First-principles data

Crystal, System, Method, Remark, Result
model 2 of an O vacancy with added 2 H near the a-SiO2/a-InGaZnO4 interface, 1.3 Å into the amorphous InGaZnO4 from interface 2, TASK, one site in one model; the glass itself may hold the carrier; the same calculation in HSE06 missed its lab check, thermodynamic charge-state transition energy (+2/0) measured from the valence band top of amorphous InGaZnO4 2.43 eV
oxygen vacancy (V_O) close to the interface between amorphous Al2O3 and amorphous InGaZnO4, "1.6 Å into the amorphous InGaZnO4 from interface 2, at a site bonded to 2 In + 2 Zn", HSE06 hybrid DFT, one site in one model; a metastable level; the glass itself may hold the carrier; includes a wider rearrangement of the stack; this method missed its lab check, "thermodynamic charge-state transition energy (+1/0) measured from the valence band top of amorphous InGaZnO4 2.23 eV; thermodynamic transition level (+1/0), energy below the conduction band minimum of amorphous InGaZnO4 0.39 eV; thermodynamic charge-state transition energy (+1/0) measured from the valence band top of amorphous Al2O3 2.12 eV; thermodynamic transition level (+1/0), energy below the conduction band minimum of amorphous Al2O3 3.32 eV"